Simulation summary

Task: estimate the r2SCAN+U result for V2ScO6 [P21/m].
Answer: ΔEf -2.8 eV atom⁻¹